Calculated properties

crystal; system; functional; remark; free-surface segregation energy from an interstitial site in bulk Cu (negative if bound) (solute on the BN fracture surface) [eV]
H at the coherent interface of Cu(111) with two sheets of h-BN; one solute atom per 0.66 nm², matched at 1:1 surface cells, rotated by 0°, BN strained by 0.7% and 0.7%; r2SCAN+rVV10; "not checked against measurements; an idealized interface, with no sites tried inside the BN; may not be fully relaxed; includes a transfer of charge that parted faces wouldn't have"; 1.83